DFT results

Crystal	Space group	Case	Theory	Remark	Result
BiSb2Te4	R-3m	neutral Te vacancy (V_Te) (6-fold site), supercell size: 28 atoms, reference: pure elements	rVV10	-	ΔE_f 0.3 eV
BaRh2GaAs	I4mm	Sn substitutional on Ga (Sn_Ga), 1 out of 5	MS0	-	D(E) averaged from about 0.4 eV below to about 0.4 eV above E_F 0.321 states/eV per atom
Pd12CuIn3	P4/mmm	-	HSE06	-	D(E) averaged from about 0.4 eV below to about 0.4 eV above E_F 0.491 states/eV per atom
NiAs-type AlP	P63/mmc	Se substituting for P, 1 in 18	r2SCAN	doubtful	substitution energy -0.8 eV
Zr3Zn3N	Fd-3m	-	AM05	doubtful: it includes the strain energy of another functional's geometry	formation energy per atom -0.8 eV/atom
B2 RhGa(110) surface	Pm-3m	t_film = 6.4 Å	PBEsol	-	vacuum work function 4.9 eV
Pb2AlTaO6	R-3	Ge substitutional on Al (Ge_Al), 1 out of 4	PBEsol	-	unit-cell edge length a 5.543 Å; cell length c 13.59 Å; ⟨d⟩ from the doped site to its 6 NNs 1.909 Å; change in average atomic volume 0.560 %
Ru3Te8	R-3	neutral interstitial Ru (Ru_i), supercell size: 33 atoms, chemical potential limit: Ru-rich	r²SCAN+rVV10	-	ΔE_f -1.8 eV